Computed values

| Crystal | Space group | Functional | Screening wave vector [Å⁻¹] |
|---|---|---|---|
| ScInO3 | R-3, rhombohedral | a fit to the RPA's screening (on r2SCAN's bands) | 1.45 |
| MgZnS2 | P-4m2 | a fit to the RPA's screening (on r2SCAN's bands) | 1.24 |
| CaMg2P2 | P-3m1, trigonal | a fit to the RPA's screening (on r2SCAN's bands) | 1.20 |
| In2SeS2 | I4_1md, tetragonal | a fit to the RPA's screening (on r2SCAN's bands) | 1.16 |
| triclinic CaGe2O5 | - | a fit to the RPA's screening (on r2SCAN's bands) | 1.44 |
| Li3GaSiO5 | Pna21 | a fit to the RPA's screening (on r2SCAN's bands) | 1.39 |
| chalcopyrite copper aluminum ditelluride | - | a fit to the RPA's screening (on r2SCAN's bands) | 1.17 |
| La3YS6 | R-3, rhombohedral | a fit to the RPA's screening (on r2SCAN's bands) | 1.23 |